formula	space group	case	functional	calculated largest gap near EF [eV]	calculated energy of the lowest unoccupied state relative to the highest occupied state [eV]
TiGe3O8	P2/m	neutral O vacancy (site 1 of 4), 48-atom cell	HSE06	1.922	1.922